At the transition-state theory on ωB97M-V//r²SCAN+rVV10 level, the etch step (*O)2SiF2 + ClF3(g) → (*O)SiF3 + *OClF2 (ClF3 breaking the Si-O back bond) on α-quartz SiO2(0001) with 9.7 F per nm² (1.44 nm² cell) (remark: r2SCAN+rVV10 missed its lab check on barriers; a lower path may exist) shows a log10 of the rate per empty site in s⁻¹ for gas-phase reactant at 1 Torr crossing the barrier at 25 °C of -20.5, a log10 of the rate per empty site in s⁻¹ for gas-phase reactant at 1 Torr crossing the barrier at 250 °C of -11.8, a log10 of the rate per empty site in s⁻¹ for gas-phase reactant at 1 Torr crossing the barrier at 600 °C of -7.0, a log10 of the rate constant (s⁻¹) from the adsorbed state at 25 °C of -13.5, a log10 of the rate constant (s⁻¹) from the adsorbed state at 250 °C of -3.3 and a log10 of the rate constant (s⁻¹) from the adsorbed state at 600 °C of 2.1.

According to transition-state theory on RPBE//r²SCAN+rVV10, the reaction SiH3Cl(g) → SiH3* + Cl* (dissociative adsorption) at two top atoms that surface each other across a trough (bare Si and bare Si) on otherwise H-covered Si(110) (1.25 nm² cell) (remark: r2SCAN+rVV10 missed its lab check on barriers) has a base-10 logarithm of the per-site rate (s⁻¹, per free site) of barrier crossing from the gas at 1 Torr and 400 °C of -3.3, a base-10 logarithm of the per-site rate (s⁻¹, per free site) of barrier crossing from the gas at 1 Torr and 600 °C of -1.8, a base-10 logarithm of the per-site rate (s⁻¹, per free site) of barrier crossing from the gas at 1 Torr and 800 °C of -0.9 and a base-10 logarithm of the per-site rate (s⁻¹, per free site) of barrier crossing from the gas at 1 Torr and 1000 °C of -0.2.

According to transition-state theory on RPBE//r²SCAN+rVV10, the reaction GeH4(g) → GeH3* + H* (dissociative adsorption; GeH3 goes to the Ge atom and H to the Si atom) at neighbouring atoms of two dimers in one row (bare Si and bare Ge) on 2×1 reconstruction of the clean Si(001) surface (2.36 nm² supercell) (remark: r2SCAN+rVV10 missed its lab check on barriers; a state with two lone dangling bonds may have a lower, spin-polarized form) has a base-10 logarithm of the per-site rate (s⁻¹, per free site) of barrier crossing from the gas at 1 Torr and 400 °C of -1.3, a base-10 logarithm of the per-site rate (s⁻¹, per free site) of barrier crossing from the gas at 1 Torr and 600 °C of -0.3, a base-10 logarithm of the per-site rate (s⁻¹, per free site) of barrier crossing from the gas at 1 Torr and 800 °C of 0.4 and a base-10 logarithm of the per-site rate (s⁻¹, per free site) of barrier crossing from the gas at 1 Torr and 1000 °C of 0.9.